First-principles data

HISS run on tetragonal ZnLaSi (space group No. 129) finished: elastic stiffness coefficient c33 = 103.3 GPa, elastic stiffness coefficient c44 = 34.67 GPa, Hill-averaged Poisson ratio = 0.318, vL (polycrystal) = 3.922 km/s, polycrystalline shear wave velocity = 2.027 km/s, Debye temperature derived from elastic moduli = 237.1 K
DFT (r2SCAN) run on hexagonal KNaTe (space group No. 189) finished: electron effective mass m* = 0.24 mₑ
DFT (LDA) run on monoclinic SnCdCu2Se3Te (space group No. 8) (remark: without LO-TO splitting) finished: ω_max(Γ) = 220 cm^-1
DFT-PBEsol run on Mg2Ag2PdSn (space group Cm) (remark: doubtful: the reference from which the result counts may be unsound) finished: ΔE_mix vs. P-3m1 Mg2Pd3Sn and P-3m1 Mg2Ag3Sn = -13.52 meV/atom
DFT-PBEsol run on Hf2Ti2O (space group P4/mmm) finished: average DOS within approximately ±0.2 eV of the Fermi level = 0.861 states/eV per atom, isotropic shear modulus μ (Hill approximation) = 76.94 GPa, aggregate Young's modulus Y (VRH) = 197.2 GPa, elastic stiffness coefficient c11 = 207.8 GPa, elastic stiffness coefficient c12 = 122.0 GPa, elastic stiffness coefficient c13 = 107.4 GPa
DFT-PBEsol run on hexagonal AlNb2ZrC2 (space group No. 194) finished: average DOS within approximately ±0.4 eV of the Fermi level = 0.301 states/eV per atom, isotropic shear modulus μ (Hill approximation) = 131.7 GPa, aggregate Young's modulus Y (VRH) = 322.6 GPa, elastic stiffness coefficient c11 = 362.8 GPa, elastic stiffness coefficient c12 = 112.0 GPa, elastic stiffness coefficient c13 = 122.2 GPa
SevenNet-0 (machine-learned potential) run on SiSn (space group P3m1), +2.4% biaxial strain in the (10-10) plane finished: energy relative to the unstrained structure = 5.330 meV/atom, direction-averaged in-plane stress σip (positive for tension) = 1.362 GPa
HLE17 run on orthorhombic Al2PSb (space group No. 26), +1% biaxial strain in the (001) plane finished: calculated minimum direct band gap = 1.540 eV
DFT-PBEsol run on K6Au2Se3S (space group R3) finished: B0 = 19 GPa
hybrid DFT (HSE06) run on hexagonal AgRbTe (space group No. 194) finished: average volume per atom = 35.2 A^3/atom
DFT (r2SCAN) run on orthorhombic RhGeO4 (space group No. 65), -1% uniaxial strain along [010] finished: longest Rh bond length in the first coordination shell = 1.963 Å, average strain perpendicular to the loading direction = 0.090 %
DFT-PBEsol run on Ge (remark: without LO-TO splitting) finished: ω_max(Γ) = 285 cm^-1 [experiment: highest zone-centre phonon 300.7 cm⁻¹ (diamond, single crystal, 298 K, Raman scattering)]
PET-OMat-S (machine-learned potential) run on tetragonal AlTlCu2Se4 (space group No. 121) finished: isotropic shear modulus μ (Hill approximation) = 21.77 GPa, aggregate Young's modulus Y (VRH) = 57.54 GPa, elastic stiffness coefficient c11 = 70.80 GPa, elastic stiffness coefficient c12 = 44.49 GPa, elastic stiffness coefficient c13 = 46.05 GPa, elastic stiffness coefficient c33 = 69.88 GPa
DFT-PBEsol run on orthorhombic SnCuScS3 (space group No. 36) (remark: doubtful) finished: low-frequency dielectric constant = 46.0
DFT-PBEsol run on TiCu3S4 (space group P-43m) finished: vL (polycrystal) = 4.017 km/s, polycrystalline shear wave velocity = 2.184 km/s, Debye temperature derived from elastic moduli = 270.3 K
hybrid DFT (HSE06) run on rhombohedral Cd5S4Te (space group No. 160) finished: average volume per atom = 27.3 A^3/atom
MACE-MPA-0 (machine-learned potential) run on rhombohedral Ag2Si (space group No. 166) finished: average volume per atom = 17.7 A^3/atom
PET-OMat-S (machine-learned potential) run on orthorhombic InZrSb2 (space group No. 38) finished: E_form = -0.32 eV atom⁻¹
rVV10 run on rhombohedral Zn2Pb3S5 (space group No. 160) finished: lowest Γ-point phonon frequency excluding acoustic modes (imaginary reported as negative) = 23.05 cm^-1
LAK run on AlB2-type YB2 (space group No. 191) finished: average DOS within approximately ±0.4 eV of the Fermi level = 0.273 states/eV per atom
r2SCAN+D3(BJ)-ATM run on orthorhombic AlY5N6 (space group No. 65), on the lattice of Sc5AlN6 finished: average DOS within approximately ±0.4 eV of the Fermi level = 0.065 states/eV per atom
HSEsol run on cubic Ru4NiCo3 (space group No. 229) (remark: doubtful) finished: lowest Γ-point phonon frequency excluding acoustic modes (imaginary reported as negative) = 62.80 cm^-1
DFT (LDA) run on tetragonal RuSe2 (space group No. 136) finished: average DOS within approximately ±0.2 eV of the Fermi level = 0.470 states/eV per atom
PET-MAD-S 1.6 (machine-learned potential) run on YRhTe (space group F-43m) finished: isotropic shear modulus μ (Hill approximation) = 41.76 GPa, aggregate Young's modulus Y (VRH) = 110.5 GPa, elastic stiffness coefficient c11 = 166.6 GPa, elastic stiffness coefficient c12 = 73.39 GPa, elastic stiffness coefficient c44 = 38.81 GPa, Hill-averaged Poisson ratio = 0.324